Computed values

## amorphous InGaZnO4 generated with a cooling rate of 3 K/ps, O atom (neighbours Ga at 1.88 Å (which has 4 O), Ga at 1.94 Å (4 O), Zn at 2.18 Å (4 O), In at 2.31 Å (5 O); 2.68 Å from the defect) at an O vacancy (charge +2; the missing O was bonded to 1 In, 2 Ga and 1 Zn; nearest metals In at 2.2 Å, Zn at 2.4 Å, Ga at 2.5 Å, Ga at 2.8 Å and In at 3.1 Å)
HSE06 on r2SCAN geometries results
remark: such values missed their lab check; a learned potential made the glass
nuclear quadrupole coupling constant C_Q of ¹⁷O: -3.74 MHz
quadrupolar asymmetry: 0.69